Simulation summary

1. Mo7 W24 Zr1 (Fm-3m, No. 225): r2SCAN meta-GGA modulus of rigidity (G) 147 GPa, E-modulus 379 GPa
2. HgCd3Te4 (I-42m): HSEsol calculated smallest direct gap 1.09 eV, density 6.41 g/cc, formation energy ΔE<sub>cp</sub> relative to the most competing phases 3 meV/atom [measured: Cd0.75Hg0.25Te (alloy, F-43m): optical gap 1.15 eV (film, electrodeposited as x = 0.72, annealed at 300 C with Hg loss, optical absorption)]
3. (210) spinel Mg<sub>2</sub>GeO<sub>4</sub> surface: r²SCAN+rVV10 specific surface energy 2.13 J m⁻²
4. ZrTiGe (P4/nmm), no spin: r2SCAN meta-GGA atomic volume 18.1 Å³/atom
5. Hf2 Hg1 (I4/mmm, No. 139): r²SCAN+rVV10 magnetic moment 0.00 μB/atom
6. BaGd2NiO5 (Immm): HSE06 hybrid DFT calculated smallest direct gap 3.79 eV, calculated fundamental gap including spin–orbit effects 3.57 eV
7. Bi1 O4 Ta1 (P-1, No. 2): HSE06 hybrid DFT magnetic moment 0.00 μB/atom
8. (100) Ge1 Li1 Sb1 Te3 surface (Cm, No. 8): r²SCAN+rVV10 specific surface energy 0.37 J m⁻²